Computed values

the aqueous cleavage of the Si-N bond of Si(NHSiH3)2(OH)-NHSiH3 (a cluster model of silicon nitride) by water (helped by acetic acid) (3 further explicit waters, etchant at 1 mol/L, an alternative to the lowest path found, associative path) was studied in ωB97M-V/SMD//B3LYP-D4 (remark: this method missed its lab check; ωB97M-V's Si-N barriers are far below those from measured etch rates), where its Gibbs energy barrier at 25 °C (largest rise from the reactants or any minimum reached first) equals 62.1 kJ/mol.

Within PBE0-D3(BJ)/SMD//B3LYP-D4, the aqueous cleavage of the Zr-O bond of Zr(OSiH3)2(OH)-OSiH3 (a cluster model of a silicate of Zr) by HF2⁻ (3 further explicit waters, etchant at 1 mol/L, an alternative to the lowest path found, a path on which the metal first binds the new group) (remark: this method missed its lab check; the metal has fewer neighbors than in many solids, so may react far more easily than its film; the metal may hold too few waters; ωB97M-V's barriers on metals are below measured ones; forms with a further bridge, which can be much lower, were left out) is found to have a Gibbs energy barrier at 25 °C (largest rise from the reactants or any minimum reached first) of 81.8 kJ/mol.

Within PBE0-D3(BJ)/SMD//B3LYP-D4, the Si–N scission of a water-solvated silicon nitride cluster (Si(OH)₂F-NHSiH₃) by H₃PO₄ in combination with the H₃O⁺ cation (3 extra explicit H2O, [preassociated etchant] = 1 M, associative mechanism) (remark: this method missed its lab check; ωB97M-V's Si-N barriers are far below those from measured etch rates) is found to have a Gibbs energy barrier at 25 °C (largest rise from the reactants or any minimum reached first) of 28.2 kJ/mol and a log10 of the Eyring rate per bond in s⁻¹ (25 °C, 1 mol/L of preassociated etchant) of 7.9.

water-induced In–As bond scission in aqueous In(OH)₂(H₂O)-AsH₂ (a molecular model of InAs) (hydrolytic cleavage in neat water with 2 additional explicit waters) was studied in ωB97M-V/C-PCM//B3LYP-D4 (remark: this method missed its lab check; the metal has fewer neighbors than in many solids, so may react far more easily than its film; the metal may hold too few waters; ωB97M-V's barriers on metals are below measured ones), where its Gibbs energy barrier at 25 °C (largest rise from the reactants or any minimum reached first) equals 123.2 kJ/mol and its log10 of the Eyring rate per bond in s⁻¹ (25 °C, in pure water) equals -8.8.

H₃PO₄-assisted hydrolysis of the Si–O bond in Si(OH)₃-OH in water (1 M etchant plus 3 more explicit water molecules, associative channel, second alternative to the lowest channel identified) was studied in PBE0-D3(BJ)/SMD//B3LYP-D4 (remark: this method missed its lab check), where its Gibbs energy barrier at 25 °C (largest rise from the reactants or any minimum reached first) equals 75.7 kJ/mol.

Within PBE0-D3(BJ)/SMD//B3LYP-D4, the aqueous cleavage of the Ga-O bond of Ga(OH)2(H2O)-OSn(OH)3 (a cluster model of an oxide of In, Ga, Zn or Sn, such as IGZO or ITO) by H2O2 (keeping its O-O bond) (1 M etchant, 3 more waters treated explicitly, direct channel with no intermediate adduct, distinct from the lowest-lying path found) (remark: this method missed its lab check; the metal has fewer neighbors than in many solids, so may react far more easily than its film; the metal may hold too few waters; ωB97M-V's barriers on metals are below measured ones; forms with a further bridge, which can be much lower, were left out) is found to have a Gibbs energy barrier at 25 °C (largest rise from the reactants or any minimum reached first) of 45.8 kJ/mol.

the oxidation by aqueous ClO⁻ of the Si-Si bond at a (100)-like Si(OH)₂-Si edge site of the H-terminated Si10 cage model of silicon (concerted oxidation with 3 additional explicit waters, etchant concentration 1 mol L⁻¹) was studied in ωB97M-V/C-PCM//B3LYP-D4 (remark: this method missed its lab check; only the oxidant's O transfer was searched, and its Cl transfer may be much faster), where its Gibbs energy barrier at 25 °C (largest rise from the reactants or any minimum reached first) equals 30.1 kJ/mol and its log10 of the Eyring rate per bond in s⁻¹ (25 °C, 1 mol/L of etchant) equals 7.5.

Within LC-ωPBE-D3(BJ)/SMD//B3LYP-D4, the aqueous cleavage of the Sc-N bond of ScCl2(H2O)-NHSc(OH)2(H2O) (a cluster model of ScN) by H2O2 (keeping its O-O bond) (3 further explicit waters, etchant at 1 mol/L, an alternative to the lowest path found, a path on which the metal first binds the new group) (remark: this method missed its lab check; the metal has fewer neighbors than in many solids, so may react far more easily than its film; the metal may hold too few waters; ωB97M-V's barriers on metals are below measured ones; forms with a further bridge, which can be much lower, were left out) is found to have a Gibbs energy barrier at 25 °C (largest rise from the reactants or any minimum reached first) of 60.1 kJ/mol.

Within PBE0-D3(BJ)/SMD//B3LYP-D4, the breaking of the silicon–silicon bond in SiH₃-SiH₃ (a molecular model of silicon) by the HF₂⁻ ion in water (6 additional explicit water molecules, 1 M etchant, associative pathway, not the lowest path found) (remark: this method missed its lab check) is found to have a Gibbs energy barrier at 25 °C (largest rise from the reactants or any minimum reached first) of 106.1 kJ/mol.

Within r²SCAN-D4/SMD//B3LYP-D4, the aqueous Si(OSiH₃)F₂-OSiH₃ + H₃PO₄ reaction (Si–O cleavage, SiO₂ cluster model) (2 additional explicit water molecules, 1 M etchant, associative pathway, not the lowest path found) (remark: this method missed its lab check) is found to have a Gibbs energy barrier at 25 °C (largest rise from the reactants or any minimum reached first) of 55.1 kJ/mol.

the aqueous oxidation of the Si-Si bond of SiH(OSiH3)(SiH3)-SiH3 (a cluster model of silicon's native oxide) by H2O2 with NH3 (3 further explicit waters, etchant at 1 mol/L, its parts already together, multistep oxidation) was studied in LC-ωPBE-D3(BJ)/SMD//B3LYP-D4 (remark: this method missed its lab check), where its Gibbs energy barrier at 25 °C (largest rise from the reactants or any minimum reached first) equals 68.9 kJ/mol and its log10 of the Eyring rate per bond in s⁻¹ (25 °C, 1 mol/L of preassociated etchant) equals 0.7.

Within LC-ωPBE-D3(BJ)/SMD//B3LYP-D4, the aqueous oxidation of the Si-Si bond of SiH(SiH3)2-SiH3 (a cluster model of silicon) by H2O2 (1 further explicit water, etchant at 1 mol/L, multistep oxidation) (remark: this method missed its lab check) is found to have a Gibbs energy barrier at 25 °C (largest rise from the reactants or any minimum reached first) of 149.5 kJ/mol and a log10 of the Eyring rate per bond in s⁻¹ (25 °C, 1 mol/L of etchant) of -13.4.